Calculated properties

Compound	Space group	System	Theory	Remark	Result	observed
Zr₈In₄Zn₃Ga	I4/mmm	-	r2SCAN	-	density of states within about 0.4 eV of the Fermi level 0.680 states/eV per atom	-
Li₂Al₂SeTe₃	C2	-	r2SCAN	-	volume 28.2 Å³ per atom	-
MgIn₂Se₄	P4̄2m	-	r2SCAN+D3(BJ)	-	calculated smallest direct gap 1.629 eV	-
Ba₂ZnO₂Cl₂	C2/m	-	PBEsol	-	volume 22.7 Å³ per atom	-
RbGaBiH	P3m1	-	HSE06	-	calculated band gap 0.33 eV	-
Y6IrO12	R-3	+4.5% uniaxial strain along [0001]	MACE-MPA-0 (machine-learned potential)	-	energy relative to the unstrained cell 13.84 meV/atom; uniaxial stress, positive in tension 6.589 GPa	-
CaLa₃Se₄	Cmmm	-	HSE06	-	calculated band gap 0.00 eV	-
IrNi₃Cu₂	P3̄m1	-	r2SCAN	-	density of states within about 0.4 eV of the Fermi level 0.969 states/eV per atom; spin polarisation near the Fermi level -48.45 %; shear modulus (Hill average) 83.90 GPa; Young's modulus (Hill average) 222.2 GPa; elastic constant C11 359.4 GPa; elastic constant C12 155.8 GPa	-
brookite TiO₂	-	+1.5% (001) biaxial strain	r2SCAN	-	calculated band gap 2.65 eV	unstrained TiO2 (brookite, Pbca): band gap 3.2 eV (approximate)
Ag2GaBSe4	Ama2	-	HSE06	doubtful: it includes the strain energy of another functional's geometry	formation energy -0.28 eV per atom	-
Ag₂Li₂TiS₄	I4̄2m	uniaxial [001] strain of +2%	WC	-	energy relative to the unstrained cell 0.785 meV/atom; uniaxial stress, positive in tension 0.647 GPa	-
Cu₉InSn₂	P6̄m2	-	PET-OMat-S (machine-learned potential)	-	lowest optical phonon at the zone centre (negative if imaginary) 27.46 cm⁻¹	-
Zr₆B₃N₂	C2/m	-	r2SCAN	-	calculated band gap 0.00 eV	-
MgZnSe2	P-6m2	+3% uniaxial strain along [0001]	r2SCAN	without LO-TO splitting	highest zone-center phonon 340 cm⁻¹	-
NaIn₂I₃	Immm	-	r2SCAN	-	electron effective mass 0.40 electron masses	-
AgCu3Al6	P3m1	-	r2SCAN	-	volume 15.3 Å³ per atom	-